AM05 run on Sr2MnNbO6 in No. 225, starting from the Fm-3m structure finished: net moment = 0.36 μB per atom
LDA (VWN) run on Co2PtNi3 in No. 166 finished: net moment = 0.92 μB per atom
LDA (VWN) run on Fe3Ni in P2/m, +2% uniaxial strain along [100], other dimensions held finished: net moment = 2.01 μB per atom
r2SCAN run on BaMn2Ge2 in No. 139, alternating spin-up and spin-down (001) planes (remark: doubtful: it relaxed to a cell whose proportions differ from the given one's by over 8%) finished: net moment = 0.00 μB per atom
LDA run on PuNi2Si2 in No. 139 finished: net moment = 0.00 μB per atom
HSE06 run on CeAs5 in No. 11, pressure: 3 GPa finished: net moment = 0.17 μB per atom
HSE06 run on IrCr2SbO8 in No. 65, ε_[001] = -0.75%, uniaxial (remark: doubtful) finished: net moment = 0.33 μB per atom
LDA run on MnFePt4Ga2 in No. 123 finished: net moment = 0.90 μB per atom
LAK run on FeCo7 in Fm-3m finished: net moment = 1.95 μB per atom
LDA run on AuCuFe2O4 in No. 187, +2.4% equibiaxial strain in (0001) finished: net moment = 1.00 μB per atom
PBEsol run on MnFe2Si3 in No. 65 finished: net moment = 0.68 μB per atom
HSE06 run on CrGeO3 in No. 51, ferromagnetically ordered finished: net moment = 0.80 μB per atom
PBEsol run on FeRh2Ga in No. 123 finished: net moment = 1.05 μB per atom
GAM run on SrMnSn in No. 129, pressure: 2 GPa finished: net moment = 0.00 μB per atom
LDA run on PuGaSn in No. 191 finished: net moment = 1.86 μB per atom
TASK run on PuSe2 in No. 129 finished: net moment = 1.66 μB per atom
PBEsol run on Sr2ScRuO6 in Fm-3m (remark: not the ground state) finished: net moment = 0.25 μB per atom
PBEsol+SOC run on CrTa4NbGe6 in No. 10 finished: net moment = 0.23 μB per atom
r2SCAN run on CaCoNiSi2 in No. 119, same cell size and shape as CaCoNiGe2 finished: net moment = 0.21 μB per atom
PBEsol run on L12 Fe3Pt in No. 221, +1% biaxial strain in (111), no Poisson relaxation finished: net moment = 2.12 μB per atom [experiment: unstrained Fe3Pt (Cu3Au (L1_2) type, ordered, Pm-3m): saturation moment per atom 2.2 μB (extrapolated to 0 K, magnetization)]
BLYP run on Ti2Mn2Co2GaAl in No. 115 finished: net moment = 0.23 μB per atom
PBEsol run on B2 CoFe in Pm-3m finished: net moment = 2.24 μB per atom [experiment: saturation moment per atom 2.5 μB (ordered CsCl type, 298 K, atomically ordered, approximate value)]
PBEsol+SOC run on Fe6SnSi in P4/mmm, spins alternating (100) planes finished: net moment = 0.25 μB per atom
TASK run on CoPd5 in No. 155, -3% biaxial strain in (0001), no Poisson relaxation finished: net moment = 0.66 μB per atom
r2SCAN run on UCoAl4 in No. 189, ε_[0001] = +2%, uniaxial (remark: doubtful) finished: net moment = 0.38 μB per atom
rev-vdW-DF2 run on HfZrV2Se8 in No. 10, pressure: 4 GPa finished: net moment = 0.17 μB per atom
GAM run on Ta3Mn8Zn in No. 156 finished: net moment = 0.53 μB per atom
r2SCAN run on Li2GaMnSe4 in No. 10, alternating spin-up and spin-down (001) planes finished: net moment = 0.00 μB per atom
HSE06 run on MnGeO2 in No. 129 finished: net moment = 1.25 μB per atom
HSE06 run on C15 PuNi2 in No. 227 (remark: doubtful) finished: net moment = 1.67 μB per atom
PBEsol run on NaMnO2 in No. 13, ε_[001] = +0.75%, uniaxial finished: net moment = 0.00 μB per atom
PBEsol+SOC run on Fe6CGe2 in No. 189 finished: net moment = 1.30 μB per atom